According to PBE0-D3(BJ)/SMD//B3LYP-D4, Al–N bond cleavage in Al(OH)2(H2O)-NHAl(OH)2(H2O) (a cluster model of AlN) by HBr in aqueous solution (3 extra explicit H2O, preassociated etchant at 1 mol/L, alternative to the lowest path found, direct route, no adduct) (remark: this method missed its lab check; the metal has fewer neighbors than in many solids, so may react far more easily than its film; the metal may hold too few waters; ωB97M-V's barriers on metals are below measured ones; forms with a further bridge, which can be much lower, were left out) has a Gibbs energy barrier at 25 °C (largest rise from the reactants or any minimum reached first) of 69.1 kJ/mol.

At the ωB97M-V/SMD//B3LYP-D4 level, the aqueous oxidation of the Si-Si bond of SiF3-SiH2BH3⁻ (a cluster model of boron-doped silicon) by HO2⁻ (3 further explicit waters, etchant at 1 mol/L, multistep oxidation) (remark: this method missed its lab check; continuum solvation is poor at so high a charge) shows a Gibbs energy barrier at 25 °C (largest rise from the reactants or any minimum reached first) of 40.7 kJ/mol and a log10 of the Eyring rate per bond in s⁻¹ (25 °C, 1 mol/L of etchant) of 5.7.

According to DLPNO-CCSD(T)/CBS//B3LYP-D4 plus ωB97M-V/SMD solvation, the oxidation of the Si–Ge bond in the SiGe cluster model SiH2(GeH3)-GeH3 by HO2⁻ in water (1 additional explicit water molecule(s), etchant 1 mol/L, stepwise oxidation) (remark: this method missed its lab check; with so few waters the barrier may be far off; ωB97M-V's barriers for Ge and SiGe are far above those from measured etch rates) has a Gibbs energy barrier at 25 °C (largest rise from the reactants or any minimum reached first) of 36.6 kJ/mol and a log10 of the Eyring rate per bond in s⁻¹ (25 °C, 1 mol/L of etchant) of 6.4.

According to ωB97M-V/C-PCM//B3LYP-D4, the aqueous cleavage of the Si-O bond of Si(CH3)(OH)2-OSiH3 (a cluster model of a low-k organosilicate) by H3PO4 (4 further explicit waters, etchant at 1 mol/L, an alternative to the lowest path found, associative path) (remark: this method missed its lab check) has a Gibbs energy barrier at 25 °C (largest rise from the reactants or any minimum reached first) of 88.7 kJ/mol.

At the LC-ωPBE-D3(BJ)/SMD//B3LYP-D4 level, Si–Si bond breaking by HF attack on SiH2(SiH3)-SiH3 in water (cluster model for Si) (plus 6 explicit H2O, etchant conc. 1 M, proceeding associatively) (remark: this method missed its lab check) shows a Gibbs energy barrier at 25 °C (largest rise from the reactants or any minimum reached first) of 118.3 kJ/mol and a log10 of the Eyring rate per bond in s⁻¹ (25 °C, 1 mol/L of etchant) of -7.9.

At the LC-ωPBE-D3(BJ)/SMD//B3LYP-D4 level, the aqueous cleavage of the Si-O bond of Si(OH)2-O in the ring Si(OH)2O(SiH2O)3 (a cluster model of SiO2) by two HF (3 extra explicit H2O, [preassociated etchant] = 1 M, associative mechanism) (remark: this method missed its lab check) shows a Gibbs energy barrier at 25 °C (largest rise from the reactants or any minimum reached first) of 56.9 kJ/mol and a log10 of the Eyring rate per bond in s⁻¹ (25 °C, 1 mol/L of preassociated etchant) of 2.8.

At the ωB97M-V/SMD//B3LYP-D4 level, Si–N bond cleavage in SiF3-N(CH3)2 (a cluster model of SiCN) by H3PO4 in aqueous solution (extra explicit waters: 3, etchant: 1 M, mechanism: associative, path: alternative to the lowest found) (remark: this method missed its lab check; ωB97M-V's Si-N barriers are far below those from measured etch rates) shows a Gibbs energy barrier at 25 °C (largest rise from the reactants or any minimum reached first) of 78.7 kJ/mol.

According to ωB97M-V/C-PCM//B3LYP-D4, Ge(GeH3)2(OH)-GeH3 as a germanium cluster model, Ge-Ge bond oxidized by H2O2(aq) with F⁻(aq) (multi-step oxidation pathway, 3 extra explicit waters, 1 mol L⁻¹ pre-associated etchant) (remark: this method missed its lab check; ωB97M-V's barriers for Ge and SiGe are far above those from measured etch rates) has a Gibbs energy barrier at 25 °C (largest rise from the reactants or any minimum reached first) of 115.6 kJ/mol and a log10 of the Eyring rate per bond in s⁻¹ (25 °C, 1 mol/L of preassociated etchant) of -7.5.

According to r2SCAN-D4/SMD//B3LYP-D4, the aqueous cleavage of the Si-O bond of Si(CH3)2-O in the ring Si(CH3)2O(SiH2O)3 (a cluster model of a low-k organosilicate) by water (+3 explicit H2O, pure H2O, direct, no adduct) (remark: this method missed its lab check) has a Gibbs energy barrier at 25 °C (largest rise from the reactants or any minimum reached first) of 118.0 kJ/mol and a log10 of the Eyring rate per bond in s⁻¹ (25 °C, in pure water) of -7.9.

According to PBE0-D3(BJ)/SMD//B3LYP-D4, the aqueous cleavage of the Si-N bond of Si(OSi(OH)3)(OH)2-NHSiH3 (a cluster model of nitride with silica on it) by HO2⁻ (keeping its O-O bond) (plus 3 explicit H2O, etchant conc. 1 M, proceeding associatively) (remark: this method missed its lab check; ωB97M-V's Si-N barriers are far below those from measured etch rates) has a Gibbs energy barrier at 25 °C (largest rise from the reactants or any minimum reached first) of 44.8 kJ/mol and a log10 of the Eyring rate per bond in s⁻¹ (25 °C, 1 mol/L of etchant) of 4.9.

At the r2SCAN-D4/SMD//B3LYP-D4 level, the aqueous cleavage of the W-O bond of WO2(OH)-OWO2OH (a cluster model of WO3) by HO2⁻ (keeping its O-O bond) (3 further explicit waters, etchant at 1 mol/L, a path on which the metal first binds the new group) (remark: this method missed its lab check; the metal has fewer neighbors than in many solids, so may react far more easily than its film; the metal may hold too few waters; ωB97M-V's barriers on metals are below measured ones; forms with a further bridge, which can be much lower, were left out) shows a Gibbs energy barrier at 25 °C (largest rise from the reactants or any minimum reached first) of 39.1 kJ/mol and a log10 of the Eyring rate per bond in s⁻¹ (25 °C, 1 mol/L of etchant) of 5.9.

According to LC-ωPBE-D3(BJ)/SMD//B3LYP-D4, aqueous HF + H3O⁺ attack on the Ge-H bond of the SiGe model cluster Ge(SiH3)3-H (1 M pre-complexed etchant, +3 explicit H2O, direct reaction, no adduct formed) (remark: this method missed its lab check; ωB97M-V's barriers for Ge and SiGe are far above those from measured etch rates) has a Gibbs energy barrier at 25 °C (largest rise from the reactants or any minimum reached first) of 147.0 kJ/mol and a log10 of the Eyring rate per bond in s⁻¹ (25 °C, 1 mol/L of preassociated etchant) of -13.0.

According to ωB97M-V/SMD//B3LYP-D4, the scission of the B–O bond in the borosilicate glass model cluster BF2-OSi(OH)3 by aqueous H2PO4⁻ (extra explicit waters: 3, etchant: 1 M, mechanism: associative, path: alternative to the lowest found) (remark: this method missed its lab check; rough, as a constrained structure stands in for a saddle) has a Gibbs energy barrier at 25 °C (largest rise from the reactants or any minimum reached first) of 76.0 kJ/mol.

According to r2SCAN-D4/SMD//B3LYP-D4, the aqueous cleavage of the Si-Si bond of Si(OH)3-SiH2SiH3 (a cluster model of silicon) by HF (3 further explicit waters, etchant at 1 mol/L, associative path) (remark: this method missed its lab check) has a Gibbs energy barrier at 25 °C (largest rise from the reactants or any minimum reached first) of 59.7 kJ/mol and a log10 of the Eyring rate per bond in s⁻¹ (25 °C, 1 mol/L of etchant) of 2.3.

According to ωB97M-V/C-PCM//B3LYP-D4, cleavage of the Si-O bond of Si(OH)2-O by HF with H3PO4 in aqueous solution, ring Si(OH)2O(SiH2O) (cluster model of strained SiO2) (3 extra explicit H2O, [preassociated etchant] = 1 M, associative mechanism) (remark: this method missed its lab check) has a Gibbs energy barrier at 25 °C (largest rise from the reactants or any minimum reached first) of 22.9 kJ/mol and a log10 of the Eyring rate per bond in s⁻¹ (25 °C, 1 mol/L of preassociated etchant) of 8.8.

According to ωB97M-V/SMD//B3LYP-D4, the aqueous cleavage of the Ge-Ge bond of Ge(GeH3)(OH)2-GeH3 (a cluster model of germanium) by F⁻ (4 further explicit waters, etchant at 1 mol/L, an alternative to the lowest path found, direct path with no adduct) (remark: this method missed its lab check; ωB97M-V's barriers for Ge and SiGe are far above those from measured etch rates) has a Gibbs energy barrier at 25 °C (largest rise from the reactants or any minimum reached first) of 110.2 kJ/mol.

According to LC-ωPBE-D3(BJ)/SMD//B3LYP-D4, the wet-chemical oxidation of the Ge-H bond of GeH3-H by H2O2 with added NH3 in aqueous solution (3 extra explicit H2O, preassociated etchant at 1 mol/L, concerted oxidation) (remark: this method missed its lab check; B3LYP-D4 and ωB97M-V disagree, so the saddle may be misplaced; ωB97M-V's barriers for Ge and SiGe are far above those from measured etch rates) has a Gibbs energy barrier at 25 °C (largest rise from the reactants or any minimum reached first) of 186.3 kJ/mol and a log10 of the Eyring rate per bond in s⁻¹ (25 °C, 1 mol/L of preassociated etchant) of -19.8.

According to ωB97M-V/SMD//B3LYP-D4, Si–C bond cleavage in the SiC or SiCO cluster model Si(OH)3-CH2SiH3 by HF in aqueous solution (extra explicit waters: 3, etchant: 1 M, mechanism: associative, path: alternative to the lowest found) (remark: this method missed its lab check) has a Gibbs energy barrier at 25 °C (largest rise from the reactants or any minimum reached first) of 160.1 kJ/mol.

At the PBE0-D3(BJ)/SMD//B3LYP-D4 level, the reaction of HF2⁻ with SiF3-C6H5 in water that breaks the Si-C bond (cluster model of an as-made or post-plasma low-k film) (plus 3 explicit H2O, etchant conc. 1 M, proceeding associatively) (remark: this method missed its lab check) shows a Gibbs energy barrier at 25 °C (largest rise from the reactants or any minimum reached first) of 88.1 kJ/mol and a log10 of the Eyring rate per bond in s⁻¹ (25 °C, 1 mol/L of etchant) of -2.6.

According to LC-ωPBE-D3(BJ)/SMD//B3LYP-D4, the aqueous oxidation of the Si-B bond of SiH2(OH)-BH3⁻ (a cluster model of boron-doped silicon) by H2O2 with NH3 (3 extra explicit H2O, preassociated etchant at 1 mol/L, concerted oxidation) (remark: this method missed its lab check) has a Gibbs energy barrier at 25 °C (largest rise from the reactants or any minimum reached first) of 133.5 kJ/mol and a log10 of the Eyring rate per bond in s⁻¹ (25 °C, 1 mol/L of preassociated etchant) of -10.6.

At the ωB97M-V/C-PCM//B3LYP-D4 level, the oxidation of the Ge–Si bond in GeH2(OH)-SiH3 (a cluster model of SiGe) by aqueous H2O2 in the presence of HF (multi-step oxidation pathway, 3 extra explicit waters, 1 mol L⁻¹ pre-associated etchant) (remark: this method missed its lab check; ωB97M-V's barriers for Ge and SiGe are far above those from measured etch rates) shows a Gibbs energy barrier at 25 °C (largest rise from the reactants or any minimum reached first) of 85.8 kJ/mol and a log10 of the Eyring rate per bond in s⁻¹ (25 °C, 1 mol/L of preassociated etchant) of -2.2.

At the LC-ωPBE-D3(BJ)/SMD//B3LYP-D4 level, Si–Ge bond cleavage in SiH(GeH3)F-GeH3 (a cluster model of SiGe) by HF in aqueous solution (plus 3 explicit H2O, etchant conc. 1 M, proceeding associatively) (remark: this method missed its lab check; ωB97M-V's barriers for Ge and SiGe are far above those from measured etch rates) shows a Gibbs energy barrier at 25 °C (largest rise from the reactants or any minimum reached first) of 89.4 kJ/mol and a log10 of the Eyring rate per bond in s⁻¹ (25 °C, 1 mol/L of etchant) of -2.9.

According to ωB97M-V/SMD//B3LYP-D4, HF2⁻ attack on a GaF2(H2O)-NHGa(OH)2(H2O) cluster representing GaN with Ga–N bond rupture in aqueous medium (3 additional explicit H₂O, etchant at 1 mol L⁻¹, path starting with binding of the new group at the metal center) (remark: this method missed its lab check; rough, as its top isn't a saddle; the metal has fewer neighbors than in many solids, so may react far more easily than its film; the metal may hold too few waters; ωB97M-V's barriers on metals are below measured ones; forms with a further bridge, which can be much lower, were left out) has a Gibbs energy barrier at 25 °C (largest rise from the reactants or any minimum reached first) of 56.5 kJ/mol and a log10 of the Eyring rate per bond in s⁻¹ (25 °C, 1 mol/L of etchant) of 2.9.

At the ωB97M-V/SMD//B3LYP-D4 level, the cleavage by aqueous HF of the Si–N bond of Si(OH)2-NH in cyclic Si(OH)2NH(SiH2NH), a cluster model for silicon nitride (3 additional explicit water molecules, 1 M etchant, direct pathway without adduct formation) (remark: this method missed its lab check; ωB97M-V's Si-N barriers are far below those from measured etch rates) shows a Gibbs energy barrier at 25 °C (largest rise from the reactants or any minimum reached first) of 20.8 kJ/mol and a log10 of the Eyring rate per bond in s⁻¹ (25 °C, 1 mol/L of etchant) of 9.2.